r2SCAN gives CsNaLi2Te2 [P4mm, No. 99] an average volume per atom of 32.9 Å³/atom.
HISS predicts that InAl4PAs4 [R3m, No. 160] (uniaxial [0001] strain of +1.5%) has a calculated electronic band gap of 1.67 eV.
r²SCAN+rVV10 gives FeZn2Cu [P4/mmm, No. 123] a magnetic moment of 0.65 Bohr magnetons per atom.
TASK predicts that InGaAl2N4 [P-42m, No. 111] ((110) biaxial strain, ε = +2.4%) has a calculated minimum direct band gap of 2.661 eV.
optPBE-vdW gives SrPt2ZnIn [I-4m2, No. 119] a calculated electronic band gap of 0.00 eV.
SevenNet-0 (machine-learned potential) gives LuTaN2O [Ima2] a lowest zone-center optical phonon frequency (negative if imaginary) of -25.46 cm^-1.
PET-OMat-S+D3(BJ) (machine-learned potential) gives CaTc2O8 [P-3m1, No. 164] a c44 of 26.02 GPa and a Poisson's ratio (Voigt–Reuss–Hill average) of 0.205.
r²SCAN+D3(BJ)-ATM predicts that Rb4H2O2BrCl [Pm, No. 6] has a highest Gamma-point phonon wavenumber of the calculated cell of 3770 cm^-1 and an energy of mixing ΔE_mix (reference states: Rb2HOBr and Rb2HOCl, both in space group P21/m) of 2.323 meV per atom.